First-principles data

According to r2SCAN, LiC₂S₂ (C2/m) has a mh* (harmonic average over directions) of 0.820 m0. According to r2SCAN, BeAg₂SnTe₄ (I4̄) has a mh* (harmonic average over directions) of 0.256 m0 and a maximum phonon frequency at Γ (simulation cell) of 419.6 cm^-1.